MoI4 + SiCl3 → MoI3 + SiCl3I (abstraction, gas phase)
functional: ωB97X-D3(BJ)
Hirshfeld charge q(Mo) in the first product: 0.35 e
new Si–I bond length in the second product: 2.39 Å
Mayer bond order (MBO) of the newly formed Si–I bond in the second product: 1.24
Hirshfeld atomic charge of Si in the second reaction product: 0.29 e